Simulation summary

Formula; System; Method; Remark; Aluminum-27 nuclear quadrupole coupling eQV_zz/h [MHz]; N↑ − N↓ in the atom's Voronoi cell [electrons]
theta-Al₂O₃; vacancy on the Al sublattice, charge 0, spin 3/2, on the Al site with 4 O at a mean 1.77 Å, about C2 symmetry, nucleus: Al with 6 O at 1.85 to 2.02 Å, 1.9 Å from the atom with the most spin, mean of 4 alike; r2SCAN on HSE06 geometries; the ground state is unsure; 3.22; -0.006
AlN; native N interstitial, charge +2, spin 1/2, about C1 symmetry, nucleus: Al with 4 N at 1.82 to 1.99 Å, 2.54 Å from the atom with the most spin; PBEsol on HSE06 geometries; -; 19.8; 0.024